{"compound": "transition state in the aqueous oxidation of the Si-B bond of SiH2(OH)-BH3⁻ (a cluster model of boron-doped silicon) by ClO⁻", "system": "3 further explicit waters, etchant at 1 mol/L, one-step oxidation; at this point: Si-O forms, B-O forms, Si-B breaks and O-Cl breaks", "method": "B3LYP-D4/C-PCM", "remark": "continuum solvation is poor at so high a charge", "Si–B(leaving group) distance [Å]": 2.074, "imaginary frequency magnitude [cm^-1]": 360, "Si···O distance for the bond being formed [Å]": 1.895, "attack angle relative to the bond to the leaving group [deg]": 83}
{"compound": "second intermediate in the aqueous cleavage of the Si-B bond of SiF3-BH3⁻ (a cluster model of boron-doped silicon) by OH⁻", "system": "3 further explicit waters, etchant at 1 mol/L, associative path; at this point: adduct", "method": "B3LYP-D4/C-PCM", "remark": "continuum solvation is poor at so high a charge", "Si–B(leaving group) distance [Å]": 2.212, "Si–O distance to the incoming group [Å]": 1.643, "∠(new ligand–central atom–leaving group) [deg]": 127}